First-principles data

Compound  System  Method  Remark  Result
melt-quenched amorphous La₂₀Al₂₀O₆₀  zirconium replacing aluminum, average over sites, Fermi level at the VBM, μ_Zr from ω-Zr and μ_Al from fcc Al  DFT (r2SCAN)  the same calculation in HSE06 failed its lab check; a learned potential made the glass  formation energy E^f[X^q] at q = +1 -2.47 eV; formation energy E^f[X^q] at q = 0 1.12 eV; formation energy E^f[X^q] at q = -1 5.31 eV
amorphous HfO2  Sn on Hf's site, mean over sites, Fermi level at the valence band's top, against grey Sn and hcp Hf  DFT (r2SCAN)  the same calculation in HSE06 failed its lab check; a learned potential made the glass  formation energy E^f[X^q] at q = +1 5.83 eV; formation energy E^f[X^q] at q = 0 6.05 eV; formation energy E^f[X^q] at q = -1 9.65 eV; formation energy E^f[X^q] at q = -2 12.01 eV
melt-quenched amorphous Hf₁₈.₁₈Si₁₈.₁₈N₁₈.₁₈O₄₅.₄₅  carbon replacing oxygen, averaged over sites, EF = E_VBM, chemical potentials from graphite and the O₂ molecule  DFT (r2SCAN)  the same calculation in HSE06 failed its lab check in oxides; a learned potential made the glass  formation energy E^f[X^q] at q = +2 5.46 eV; formation energy E^f[X^q] at q = +1 6.65 eV; formation energy E^f[X^q] at q = 0 8.11 eV; formation energy E^f[X^q] at q = -1 9.45 eV; formation energy E^f[X^q] at q = -2 11.36 eV
amorphous InGaZnO4  point defect H_i, site-averaged, electron reservoir at the VBM and atomic reservoir of H2 molecules  DFT (r2SCAN)  the same calculation in HSE06 failed its lab check; a learned potential made the glass  formation energy E^f[X^q] at q = +1 -2.17 eV
melt-quenched amorphous Ti₃₃.₃₃O₆₆.₆₇  indium replacing titanium, mean over sites, Fermi level at the valence band's top, against tetragonal In and ω-Ti  DFT (r2SCAN)  the same calculation in HSE06 failed its lab check; a learned potential made the glass  formation energy E^f[X^q] at q = 0 6.65 eV; formation energy E^f[X^q] at q = -1 7.15 eV; formation energy E^f[X^q] at q = -2 10.19 eV; formation energy E^f[X^q] at q = -3 13.11 eV
melt-quenched amorphous In₄₀O₆₀  carbon replacing oxygen, averaged over sites, EF = E_VBM, chemical potentials from graphite and the O₂ molecule  DFT (r2SCAN)  the same calculation in HSE06 failed its lab check; a learned potential made the glass; only 2 of 6 sites gave a value  formation energy E^f[X^q] at q = +2 1.98 eV
amorphous ZrO2  interstitial Mg, mean over sites, Fermi level at the valence band's top, against hcp Mg  DFT (r2SCAN)  the same calculation in HSE06 failed its lab check; a learned potential made the glass  formation energy E^f[X^q] at q = +2 -6.55 eV; formation energy E^f[X^q] at q = +1 -3.05 eV; formation energy E^f[X^q] at q = 0 0.69 eV
melt-quenched amorphous Al₂₈.₅₇Mg₁₄.₂₉O₅₇.₁₄  fluorine interstitial, site-averaged, electron reservoir at the VBM and atomic reservoir of F₂ molecules  hybrid DFT (HSE06)  this method failed its lab check; a learned potential made the glass  formation energy E^f[X^q] at q = 0 -0.95 eV; formation energy E^f[X^q] at q = -1 -0.09 eV
melt-quenched amorphous La₄₀O₆₀  scandium replacing lanthanum, average over sites, Fermi level at the valence band maximum, relative to hcp Sc and double-hcp La metals  DFT (r2SCAN)  the same calculation in HSE06 failed its lab check; a learned potential made the glass  formation energy E^f[X^q] at q = +1 -0.42 eV; formation energy E^f[X^q] at q = 0 -0.37 eV; formation energy E^f[X^q] at q = -1 2.92 eV
amorphous Ga2O3  Sn on Ga's site, mean over sites, Fermi level at the valence band's top, against grey Sn and α-Ga  DFT (r2SCAN)  the same calculation in HSE06 failed its lab check; a learned potential made the glass  formation energy E^f[X^q] at q = +1 -0.39 eV; formation energy E^f[X^q] at q = 0 2.42 eV; formation energy E^f[X^q] at q = -1 4.83 eV
amorphous TeO2  interstitial H, mean over sites, Fermi level at the valence band's top, against H2 molecules  DFT (r2SCAN)  the same calculation in HSE06 failed its lab check; a learned potential made the glass  formation energy E^f[X^q] at q = +1 -2.24 eV; formation energy E^f[X^q] at q = 0 0.19 eV; formation energy E^f[X^q] at q = -1 1.72 eV
amorphous Na2Si2O5  Ti on Si's site, mean over sites, Fermi level at the valence band's top, against ω-Ti and Si  DFT (r2SCAN)  the same calculation in HSE06 failed its lab check; a learned potential made the glass  formation energy E^f[X^q] at q = +1 -0.42 eV; formation energy E^f[X^q] at q = 0 -0.73 eV; formation energy E^f[X^q] at q = -1 3.16 eV; formation energy E^f[X^q] at q = -2 7.75 eV
melt-quenched amorphous Sr₂₀Ti₂₀O₆₀  chlorine replacing oxygen, site-averaged, EF at the VBM, chemical potentials referenced to molecular Cl₂ and O₂  hybrid DFT (HSE06)  this method failed its lab check; a learned potential made the glass; the carrier often lies away from the defect  formation energy E^f[X^q] at q = -1 6.62 eV
amorphous HfSiO4  Cl on O's site, mean over sites, Fermi level at the valence band's top, against Cl2 molecules and O2 molecules  hybrid DFT (HSE06)  this method failed its lab check; a learned potential made the glass; the carrier often lies away from the defect  formation energy E^f[X^q] at q = -1 8.23 eV
melt-quenched amorphous Si₃₆.₃₆N₁₈.₁₈O₄₅.₄₅  bismuth replacing silicon, averaged over sites, EF = E_VBM, chemical potentials from rhombohedral Bi and elemental Si  DFT (r2SCAN)  the same calculation in HSE06 failed its lab check in oxides; a learned potential made the glass  formation energy E^f[X^q] at q = +1 6.17 eV; formation energy E^f[X^q] at q = 0 6.39 eV; formation energy E^f[X^q] at q = -1 7.34 eV; formation energy E^f[X^q] at q = -2 11.59 eV
amorphous Si2N2O  Sc on Si's site, mean over sites, Fermi level at the valence band's top, against hcp Sc and Si  DFT (r2SCAN)  the same calculation in HSE06 failed its lab check in oxides; a learned potential made the glass  formation energy E^f[X^q] at q = 0 0.07 eV; formation energy E^f[X^q] at q = -1 0.45 eV
melt-quenched amorphous Al₂₅Hf₁₂.₅O₆₂.₅  hydrogen replacing oxygen, site-averaged, EF at the VBM, chemical potentials referenced to molecular H₂ and O₂  hybrid DFT (HSE06)  this method failed its lab check; a learned potential made the glass  formation energy E^f[X^q] at q = +1 1.18 eV
melt-quenched amorphous Ta₂₈.₅₇O₇₁.₄₃  vanadium replacing tantalum, averaged over sites, EF = E_VBM, chemical potentials from bcc V and bcc Ta  DFT (r2SCAN)  the same calculation in HSE06 failed its lab check; a learned potential made the glass  formation energy E^f[X^q] at q = +1 2.21 eV; formation energy E^f[X^q] at q = 0 2.42 eV; formation energy E^f[X^q] at q = -1 4.62 eV; formation energy E^f[X^q] at q = -2 7.44 eV; formation energy E^f[X^q] at q = -3 11.06 eV
melt-quenched amorphous Si₃₃.₃₃O₆₆.₆₇  hydrogen interstitial, site-averaged, electron reservoir at the VBM and atomic reservoir of H₂ molecules  DFT (r2SCAN)  the same calculation in HSE06 failed its lab check; a learned potential made the glass  formation energy E^f[X^q] at q = +1 -2.00 eV; formation energy E^f[X^q] at q = 0 2.12 eV; formation energy E^f[X^q] at q = -1 5.36 eV
melt-quenched amorphous La₁₈.₁₈Si₁₈.₁₈O₆₃.₆₄  hafnium replacing lanthanum, average over sites, Fermi level at the valence band maximum, relative to hcp Hf and double-hcp La metals  DFT (r2SCAN)  the same calculation in HSE06 failed its lab check; a learned potential made the glass  formation energy E^f[X^q] at q = +1 -1.57 eV; formation energy E^f[X^q] at q = 0 2.42 eV; formation energy E^f[X^q] at q = -1 5.97 eV
melt-quenched amorphous Zr₁₈.₁₈Al₁₈.₁₈O₆₃.₆₄  chlorine replacing oxygen, site-averaged, EF at the VBM, chemical potentials referenced to molecular Cl₂ and O₂  DFT (r2SCAN)  the same calculation in HSE06 failed its lab check; a learned potential made the glass  formation energy E^f[X^q] at q = +1 0.95 eV; formation energy E^f[X^q] at q = 0 4.49 eV; formation energy E^f[X^q] at q = -1 8.11 eV
melt-quenched amorphous Al₄₂.₈₆N₁₄.₂₉O₄₂.₈₆  hydrogen interstitial, site-averaged, electron reservoir at the VBM and atomic reservoir of H₂ molecules  DFT (r2SCAN)  the same calculation in HSE06 failed its lab check in oxides; a learned potential made the glass  formation energy E^f[X^q] at q = +1 -1.68 eV; formation energy E^f[X^q] at q = 0 2.05 eV; formation energy E^f[X^q] at q = -1 3.23 eV
melt-quenched amorphous Si₄₂.₈₆N₅₇.₁₄  arsenic replacing nitrogen, site-averaged, EF at the VBM, relative to black As and molecular N₂  DFT (r2SCAN)  the same calculation in HSE06 failed its lab check in oxides; a learned potential made the glass; a lower structure may be missing  formation energy E^f[X^q] at q = +1 4.48 eV; formation energy E^f[X^q] at q = 0 4.46 eV; formation energy E^f[X^q] at q = -1 6.92 eV
melt-quenched amorphous Al₄₀O₆₀  sodium replacing aluminum, site-averaged, EF at the VBM, referenced to bcc Na and fcc Al  DFT (r2SCAN)  the same calculation in HSE06 failed its lab check; a learned potential made the glass  formation energy E^f[X^q] at q = 0 7.46 eV; formation energy E^f[X^q] at q = -1 7.94 eV; formation energy E^f[X^q] at q = -2 8.72 eV
amorphous ZrSiO4  C on O's site, mean over sites, Fermi level at the valence band's top, against graphite and O2 molecules  DFT (r2SCAN)  the same calculation in HSE06 failed its lab check; a learned potential made the glass  formation energy E^f[X^q] at q = +2 3.49 eV; formation energy E^f[X^q] at q = +1 5.64 eV; formation energy E^f[X^q] at q = 0 8.13 eV; formation energy E^f[X^q] at q = -1 11.05 eV; formation energy E^f[X^q] at q = -2 14.11 eV
melt-quenched amorphous Zn₂₀Sn₂₀O₆₀  fluorine replacing oxygen, site-averaged, EF at the VBM, chemical potentials referenced to molecular F₂ and O₂  hybrid DFT (HSE06)  this method failed its lab check; a learned potential made the glass; only 1 of 6 sites gave a value; the carrier often lies away from the defect  formation energy E^f[X^q] at q = -1 2.94 eV
melt-quenched amorphous Al₅₀N₅₀  boron interstitial, EF pinned at the VBM, B reservoir: α-rhombohedral boron, site-averaged  DFT (r2SCAN)  the same calculation in HSE06 failed its lab check in oxides; a learned potential made the glass  formation energy E^f[X^q] at q = +3 -2.02 eV; formation energy E^f[X^q] at q = +2 -0.60 eV; formation energy E^f[X^q] at q = +1 0.56 eV